* KFe2GeN [Cmcm]: r²SCAN magnetization M 0.00 μ_B/atom
* tetragonal Cs₃IrO₄ [I4/mmm, tetragonal]: r²SCAN average volume per atom 22.9 Å³/atom